DFT results

AgAlO2 (P63/mmc), +0.5% biaxial strain in the (0001) plane by PBE+D3(BJ) -> E(ε) − E(0) 0.620 meV atom⁻¹, half-trace of the in-plane stress tensor (compression negative) 1.817 GPa
GeBiInTe4, sheet, +2.4% uniaxial strain along a shortest lattice vector by SevenNet-0 (machine-learned potential) -> E(ε) − E(0) 0.841 meV atom⁻¹, uniaxial membrane stress (negative in compression) 0.776 N/m
cubic K2SiF6 (Fm-3m), +1% biaxial strain in the (001) plane by PET-OMat-S (machine-learned potential) -> E(ε) − E(0) 0.321 meV atom⁻¹, half-trace of the in-plane stress tensor (compression negative) 0.317 GPa
FePt2Ni (Pmmm), +2.4% uniaxial strain along [001], other dimensions held by EAM (force field) -> E(ε) − E(0) 6.725 meV atom⁻¹, uniaxial stress (+ tensile, − compressive) 6.931 GPa
PtPdSi₂ (Pmc2₁), under +1.5% shear between [010] and [100] by PET-OMAD-S (machine-learned potential) -> E(ε) − E(0) 0.741 meV atom⁻¹, tangential stress 1.114 GPa
Mo₂S₂SeTe (P3m1), biaxial ε∥ = +1.5%, (0001) plane by LDA -> E(ε) − E(0) 6.644 meV atom⁻¹, half-trace of the in-plane stress tensor (compression negative) 3.597 GPa
Cd₂Al₃GaS₈ (C2), biaxial ε∥ = +4.5%, (010) plane by PET-OMAD-S (machine-learned potential) -> E(ε) − E(0) 11.38 meV atom⁻¹, half-trace of the in-plane stress tensor (compression negative) 1.736 GPa
CuSnO₂, 2D form, uniaxial strain of +2% parallel to the shortest primitive vector by PET-MAD-S 1.6 (machine-learned potential) -> E(ε) − E(0) 2.684 meV atom⁻¹, uniaxial membrane stress (negative in compression) 1.166 N/m
sodium lanthanum titanate (NaLaTi₂O₆) (I4̄2m), biaxial ε∥ = +1.2%, (001) plane by PBEsol -> E(ε) − E(0) 3.067 meV atom⁻¹, half-trace of the in-plane stress tensor (compression negative) 3.754 GPa
GeHf3O8 (C2), +1.12% shear strain between [001] and [010] by PBEsol -> E(ε) − E(0) 0.188 meV atom⁻¹, tangential stress 0.221 GPa
TaW (Cmmm), -4.5% uniaxial strain along [010], other dimensions held by EAM (force field) -> E(ε) − E(0) 46.29 meV atom⁻¹, uniaxial stress (+ tensile, − compressive) -20.47 GPa
ordered Ge₀.₆₂₅Si₀.₃₇₅ (P3m1), +1% [112̄0] uniaxial strain by PW91 -> E(ε) − E(0) 0.931 meV atom⁻¹, uniaxial stress (+ tensile, − compressive) 1.321 GPa
HfWSbP (Imm2), biaxial ε∥ = -1.2%, (001) plane by PET-MAD-S 1.6 (machine-learned potential) -> E(ε) − E(0) 4.766 meV atom⁻¹, half-trace of the in-plane stress tensor (compression negative) -3.380 GPa
beta-nickel diarsenide, biaxial ε∥ = +0.8%, (001) plane by MACE-MPA-0 (machine-learned potential) -> E(ε) − E(0) 0.914 meV atom⁻¹, half-trace of the in-plane stress tensor (compression negative) 1.081 GPa
Mn2CoNi (Pmmm), +1.2% biaxial strain in the (010) plane by MEAM (force field) -> E(ε) − E(0) 2.053 meV atom⁻¹, half-trace of the in-plane stress tensor (compression negative) 2.340 GPa
HfTa₂Si₆ (C222), +2.4% biaxial strain parallel to (010), zero out-of-plane strain by PET-OMat-S (machine-learned potential) -> E(ε) − E(0) 22.31 meV atom⁻¹, half-trace of the in-plane stress tensor (compression negative) 9.264 GPa